[r2SCAN+D4] TaW6 (R-3m), (10-10) surface: surface energy = 3.97 J/m²
[r2SCAN+rVV10] Ag2As2HfO10Ti(100) surface (No. 33): ionization energy = 6.94 eV